At the DFT (r2SCAN) level, a Cu-on-In substitution in bixbyite indium oxide (space group Ia$\bar{3}$) (S$_6$ In site, q = 0, 2 unpaired spins) shows a minimum principal value of the onsite force-constant tensor Φ$_{ii}$ of the copper atom of 10.9 eV/Å², an on-site force constant of Cu along the intermediate principal axis of 13.9 eV/Å² and a Cu self-force constant along the stiffest principal axis of 13.9 eV/Å².
At the DFT (r2SCAN) level, Cu on Si's site in 4H-SiC (space group P63mc) (4H polytype, hexagonal (h) Si site, neutral, 3 unpaired electrons) shows a minimum principal value of the onsite force-constant tensor Φ$_{ii}$ of the copper atom of 10.3 eV/Å², an on-site force constant of Cu along the intermediate principal axis of 10.8 eV/Å² and a Cu self-force constant along the stiffest principal axis of 10.8 eV/Å².